compound & symmetry & theory & density [g/cm^3] & energy relative to competing phases [meV/atom] & crystal binding energy relative to isolated atoms [eV per atom] & total density of states (TDOS) at EF [per eV per atom] \\
\hline
LaYB₈ & Cmmm, no. 65 & DFT-PBE & 4.89 & 6 & 6.42 & 0.11 \\